{"formula": "C6H5NO3", "sg": "#11", "case": "at p = 4 GPa", "xc": "LDA", "effective mass of electrons [m_e]": 1.56}
{"formula": "Ga6NiCa", "sg": "#123", "xc": "PBEsol+DMFT", "highest long-lived on-site d-electron moment in the paramagnetic (PM) phase [Bohr magnetons]": 0.035, "maximum equal-time d-shell moment [Bohr magnetons]": 0.958, "effective mass enhancement": 1.031}
{"formula": "Rh3YbB2", "sg": "#191", "xc": "SG4", "N(E) within ~0.2 eV of EF [states/eV per atom]": 0.177}
{"formula": "WP", "sg": "#109", "xc": "HSE06", "N(E) within ~0.2 eV of EF [states/eV per atom]": 0.424, "mean magnitude of the group velocity on the Fermi surface [10⁵ m/s]": 5.630}
{"formula": "BiLuO4", "sg": "#14", "xc": "r2SCAN+D3(BJ)", "mean atomic volume [Å3/atom]": 12.9}
{"formula": "MnNb2", "sg": "#139", "xc": "rMS-RPBEl", "mean atomic volume [Å3/atom]": 15.5}
{"formula": "ScCrO4", "sg": "I41/amd", "case": "spins ferromagnetic", "xc": "LDA", "net magnetic moment μ [μB/atom]": 0.16}
{"formula": "GaAlPd2Mg6", "sg": "#25", "case": "-0.5% uniaxial deformation along [010]", "xc": "LDA", "N(E) within ~0.2 eV of EF [states/eV per atom]": 0.366}
{"formula": "GaAlTe2", "sg": "#8", "xc": "vdW-DF2", "remark": "doubtful: it includes the strain energy of another functional's geometry", "formation energy per atom [eV per atom]": -0.43}
{"formula": "CdZnPbHgS4", "sg": "#8", "xc": "PET-OMAD-S (machine-learned potential)", "remark": "without LO-TO splitting", "highest Γ-point phonon frequency [cm^-1]": 300}
{"formula": "Co6MoTa", "sg": "#107", "xc": "GAM", "mean atomic volume [Å3/atom]": 11.7}
{"formula": "Co4Ge", "sg": "#15", "xc": "r2SCAN", "net magnetic moment μ [μB/atom]": 1.30}
{"formula": "SnCd2GeAs4", "sg": "#39", "xc": "r2SCAN", "formation energy per atom [eV per atom]": -0.14}
{"formula": "CuCoW", "sg": "#107", "xc": "r2SCAN+rVV10", "N(E) within ~0.2 eV of EF [states/eV per atom]": 0.600, "mean magnitude of the group velocity on the Fermi surface [10⁵ m/s]": 1.771}
{"formula": "C14H12Cl6Si2", "sg": "P-1", "case": "at 1.5 GPa", "xc": "LDA", "effective mass of electrons [m_e]": 1.62}
{"formula": "MoSnS4", "case": "isolated sheet", "xc": "optPBE-vdW", "ionization potential [eV]": 6.05}